| Compound | Symmetry | System | Method | Result |
|---|---|---|---|---|
| Ca<sub>2</sub>In<sub>4</sub>Sn<sub>3</sub> | C2/m, monoclinic | - | r2SCAN | average Bader volume of Ca 14.9 Å^3; average Bader volume of In 28.6 Å^3; average Bader volume of Sn 32.7 Å^3 |
| CsCo<sub>2</sub>PuCl<sub>8</sub> | R32, rhombohedral | - | r2SCAN+U+rVV10 shifted to the HSE06 gap | n<sub>⊥c</sub> (λ = 589 nm) 1.71; n (E ∥ c, λ = 589 nm) 1.75 |
| Sr2NiRh4As3 | P-4m2 | - | r2SCAN | enthalpy of formation -0.73 eV per atom |
| NaPrSe<sub>2</sub> | R-3m, rhombohedral | - | r2SCAN+rVV10 | Pugh's ductility index (B/G) 1.55; P-wave velocity V<sub>P</sub> 3.90 km s⁻¹; S-wave velocity V<sub>S</sub> 2.30 km s⁻¹; average sound velocity 2.55 km s⁻¹; Debye temperature 252 K; κ<sub>min</sub> 0.52 W/m-K |
| NaAuGeTe<sub>3</sub> | P2<sub>1</sub>/m, monoclinic | - | r2SCAN+rVV10 | N(E<sub>F</sub>) including spin-orbit coupling 0.19 per eV per atom |
| ordered ZrAs<sub>0.2</sub>P<sub>0.8</sub> | Immm, orthorhombic | - | r2SCAN | average Bader volume of Zr 13.7 Å^3; average Bader volume of As 25.2 Å^3; average Bader volume of P 23.7 Å^3 |
| Cr2TiO5 | Cmcm | - | r2SCAN+U | mean Cr spin magnetic moment including the spin polarization it induces 3 Bohr magnetons |
| Fe<sub>2</sub>Sn<sub>13</sub> | P-1, triclinic | - | r2SCAN | average Bader volume of Fe 14.8 Å^3; average Bader volume of Sn 28.5 Å^3 |
| Li<sub>2</sub>InSbS<sub>4</sub> | P2/m, monoclinic | - | r2SCAN | energy above hull (E<sub>hull</sub>) 60 meV per atom; cohesive energy (E<sub>coh</sub>) 3.39 eV per atom; theoretical density 4.01 g/cm³; DFT+SOC formation energy -0.896 eV per atom |
| NdCu4Al8 | No. 139 | - | r2SCAN | lightness (L*) 83; redness (a*) 1; CIELAB b* -2; metric chroma C*<sub>ab</sub> 2 |
| Na<sub>3</sub>Ce<sub>3</sub>InS<sub>8</sub> | R-3m, rhombohedral | - | HSE06 | maximum absolute local magnetic moment on Ce (atomic-sphere integration) 0.98 Bohr magnetons |
| TiCrAs<sub>2</sub> | P-3m1, trigonal | - | r2SCAN | average net Bader charge per Ti atom 1.46 e; average net Bader charge per Cr atom 0.97 e; average net Bader charge per As atom -1.22 e |
| AgAuTe2 | P4/mmm | - | r2SCAN | shortest Ag–Te distance 2.90 Å; shortest Au–Te distance 2.90 Å |
| La<sub>2</sub>CuFeO<sub>6</sub> | R-3, rhombohedral | - | r2SCAN+U | valence band edge splitting ΔE<sub>v</sub> between spin channels 0.58 eV; energy separation between the spin-up and spin-down conduction band minima 1.70 eV |
| ZrCu | Pm-3m, cubic | - | r2SCAN | enthalpy of formation -0.12 eV per atom |
| NaPu5Br12 | C2/m | - | r2SCAN+rVV10 | magnetic moment per atom 1.61 μB per atom |
| C<sub>15</sub>H<sub>9</sub>F<sub>5</sub>N<sub>2</sub>O | P-1, triclinic | - | r2SCAN+rVV10 | conduction-band effective mass 3.80 m_e |
| SrRh2Si | Pmmn | - | r2SCAN | atomic volume 19.6 Å³ per atom |
| RbIn<sub>2</sub>NpBr<sub>6</sub> | R3, rhombohedral | Mössbauer signal from 237Np nuclei | r2SCAN | Np Mössbauer isomer shift with respect to NpAl<sub>2</sub> 29 mm/s |
| Ti<sub>6</sub>ZnAl | P4/mmm, tetragonal | - | r2SCAN | zz component of the Zn electric-field-gradient tensor in its principal axis system 0.09 ×10²¹ V/m²; EFG asymmetry (Zn) 0.00; absolute value of the nuclear quadrupole coupling constant of zinc 0.271 MHz; max. NQR freq. (Zn) 0.081 MHz; zz component of the Al electric-field-gradient tensor in its principal axis system -0.28 ×10²¹ V/m²; EFG asymmetry (Al) 0.00 |
| PbO2 | C2/m | - | r2SCAN | C<sub>11</sub> 150 GPa; C<sub>12</sub> 87.1 GPa; C<sub>13</sub> 64.8 GPa; C<sub>22</sub> 233 GPa; C<sub>23</sub> 68.4 GPa; C<sub>33</sub> 72.0 GPa |
| Eu<sub>3</sub>SnI<sub>8</sub> | R-3m, rhombohedral | - | r2SCAN+rVV10 | m<sub>e</sub>* (∥ ab) 0.30 m_e |
| C6H4LiNO3 | C2/c | - | r2SCAN+rVV10 | theoretical density 1.60 g/cm³ |
| Na2HPO3·5H2O | Pmn21 | - | r2SCAN+rVV10 | hole effective mass along the a axis 23 m_e; hole effective mass along the b axis 27 m_e |